formula; space group; theory; wavelength (dip in reflectance) [nm]; reflectance (dip in reflectance) [%]
La4SiAsS2; P2/m; r2SCAN+rVV10; 600; 27
tetragonal Sc2WRh9 intermetallic; P4/mmm; r2SCAN; 440; 54
tetragonal ordered Hf0.5Ti0.5Ga; P4/mmm; r2SCAN; 480; 45
hexagonal CaZnSn intermetallic; P63/mmc; r2SCAN; 400; 39
Zr2Pd3In; P-3m1; r2SCAN; 480; 38
monoclinic Ta2PdSe4S2; C2/m; r2SCAN+rVV10; 720; 33
tetragonal Mg3NiPd2 intermetallic; P4/mmm; r2SCAN; 460; 50
tetragonal BaPdCuSn2 intermetallic; P4/nmm; r2SCAN; 440; 28
orthorhombic ordered Zr0.25Ti0.75; Pmm2; r2SCAN; 390; 55
Ti2IrCu; P4/mmm; r2SCAN; 440; 43
orthorhombic Sr2Cu2In intermetallic; Cmmm; r2SCAN; 460; 42
monoclinic Sr3Ga4Sn2 intermetallic; C2/m; r2SCAN; 450; 43
hexagonal indium tantalum sulfide InTaS2; P63/mmc; r2SCAN; 460; 28
tetragonal Ba2Cu3GaSn4 intermetallic; P-4m2; r2SCAN; 440; 48
ZrNiPd; C2/m; r2SCAN; 570; 41
Ba3ZnFe2O9; P-3m1; r2SCAN+U; 650; 22